Computed values

monoclinic InBiS in No. 12, free-standing 2D crystal, 1 layer
functional: HSE06+D3
electron affinity: 3.16 eV

Sr2ZnO3 in C2/c, (001) surface, 17.7 Å film
functional: r²SCAN+D3(BJ)-ATM
electron affinity: 1.94 eV

tetragonal strontium chromate(0 0 1) surface in No. 88, 12.3 Å film
functional: DFT (PBEsol)
electron affinity: 4.69 eV

orthorhombic scandium chromite(0 0 1) surface in No. 62, 5.0 Å film
functional: r2SCAN meta-GGA
remark: not the ground state
electron affinity: 3.58 eV